MS1 predicts that P substituting for N (next to 3 In, 2 Sc and 1 Y) in Y2ScInN4 (space group Pmm2) (1 in 16) (remark: doubtful: it includes the strain energy of another functional's geometry) has a substitution energy of 1.64 eV.
r2SCAN predicts that BaPdNiO4 (space group Imma) has a cell length a of 6.241 Å, a b-axis lattice constant of 6.257 Å and a c-axis lattice parameter of 9.856 Å.
PBEsol gives As<sub>O</sub> (next to 5 Li and 1 Nb) in cubic trilithium niobate (space group I-43m, No. 217) (1 in 16) a calculated largest eigenvalue gap in the neighborhood of the Fermi level of 1.196 eV and a calculated HOMO-LUMO energy gap ΔE<sub>HL</sub> of 0.388 eV.
PBEsol gives a slab cut parallel to the (110) plane of AuSn (about 15 Å thick, with Pd for the outermost Au) a mean NN distance of 2.827 Å, a geometric thickness (center to center of the outermost atoms) of 12.31 Å and a nearest-neighbour distance from a substitution site to the rest of the slab of 2.679 Å.
HSE06 gives O<sub>i</sub> (q = 0) in orthorhombic N<sub>2</sub>Ti<sub>4</sub>Zn (space group Cmcm, No. 63) (42-atom cell) a N(E) within ~0.4 eV of E<sub>F</sub> of 0.327 states/eV per atom.
GFN1-xTB (tight binding) predicts that orthorhombic AlAs<sub>3</sub>Ga<sub>3</sub>N (space group Pmm2, No. 25) has a mean atomic volume of 20.0 A^3/atom.
r2SCAN+SOC predicts that tetragonal PtV<sub>2</sub>(101) surface (space group I4/mmm, No. 139) (12.9 Å film) has a work function φ of 4.45 eV.
BEEF-vdW predicts that Cl<sub>C</sub> (next to 6 Zr) in triclinic C<sub>6</sub>TiZr<sub>5</sub> (space group P-1, No. 2) (1 in 18) has a N(E) within ~0.4 eV of E<sub>F</sub> of 0.197 states/eV per atom.